DFT results

HSE06 on r²SCAN+rVV10 geometries gives a Pca2_1 HfO2 (101) slab in vacuum (5 cation layers) (polar c axis, bare surfaces) (remark: not checked against measurements; includes the effect of the field from its faces' net charge; it may have no barrier to the lower form; only metastable) a slab energy in excess of the bulk crystal divided by the total area of both surfaces of 1.963 J m-2 and an energy with respect to the bulk monoclinic (P21/c) phase of 964.2 meV per cation.
r²SCAN+rVV10 predicts that a freestanding (100)-oriented tetragonal ZrO2 (P42/nmc) thin film with a thickness of 8 cation layers (orientation given for a 3.6 × 3.6 × 5.2 Å bulk cell, 2×1 slab cell, adsorbate-free) (remark: not checked against measurements; the film left that phase as it relaxed, and what it became depends on the search) has a slab energy in excess of the bulk crystal divided by the total area of both surfaces of 1.582 J m-2, an energy with respect to the bulk monoclinic (P21/c) phase of 522.5 meV per cation and a vacuum-level difference ΔE_vac between the two sides (absolute value) of 0.00 eV.
r²SCAN on r²SCAN+rVV10 geometries gives a free-standing (100) film of 2 cation layers cut from body-centred tetragonal (P42/mnm) AlN (indices based on a 5.3 × 5.3 × 3.1 Å unit cell, bare surfaces) (remark: not checked against measurements; the film left that phase as it relaxed, and what it became depends on the search) a slab energy in excess of the bulk crystal divided by the total area of both surfaces of 1.448 J m-2, an E − E_bulk(wurtzite, P63mc) of 801.6 meV per cation and a vacuum-level difference ΔE_vac between the two sides (absolute value) of 0.00 eV.
PBEsol on r²SCAN+rVV10 geometries predicts that a freestanding (001)-oriented film of θ-phase Al2O3 (C2/m, 2 cation layers thick) (indices based on a 11.8 × 2.9 × 5.6 Å unit cell, bare surfaces) (remark: not checked against measurements; the film left that phase as it relaxed, and what it became depends on the search) has a slab energy in excess of the bulk crystal divided by the total area of both surfaces of 1.142 J m-2, an energy relative to the bulk α (corundum, R-3c) phase of 704.0 meV per cation and a vacuum-level difference ΔE_vac between the two sides (absolute value) of 0.00 eV.
r²SCAN+rVV10 predicts that a Pca2_1 Hf0.5Zr0.5O2 (101) slab in vacuum (8 cation layers) (polar direction c, Hf/Zr/Hf/Zr plane sequence, each surface loses 3 O per 37 Å² cell and gains 2 F per O lost) (remark: not checked against measurements; includes the effect of the field from its faces' net charge) has a slab excess energy over the bulk crystal and isolated HF and H2O at 0 K, divided by the combined area of both faces of -0.816 J m-2, an energy with respect to the bulk monoclinic (P21/c) phase and isolated HF and H2O molecules at 0 K of -195.5 meV per cation and a ΔE_rxn per O exchanged for 2 F (clean-slab reference, HF consumed, H2O formed, negative if favored) of -2.314 eV.
r²SCAN+rVV10 gives the 3-cation-layer free-standing (0001) slab of hexagonal wurtzite GaN (P63mc) (bare, faces named by its polarization as cut) (remark: not checked against measurements; the film left that phase as it relaxed, and what it became depends on the search) a slab energy in excess of the bulk crystal divided by the total area of both surfaces of 2.133 J m-2, an E − E_bulk(wurtzite, P63mc) of 779.4 meV per cation and a ΔE_vac (P+ surface minus P− surface) of 0.00 eV.
one-shot HSE06 on r²SCAN+rVV10 orbitals and geometries gives a substrate-free brookite-type TiO2 film ((001) orientation, 2 cation layers) (indices based on a 9.2 × 5.4 × 5.1 Å unit cell, bare surfaces) (remark: not checked against measurements; the film left that phase as it relaxed, and what it became depends on the search) a slab energy in excess of the bulk crystal divided by the total area of both surfaces of 0.490 J m-2.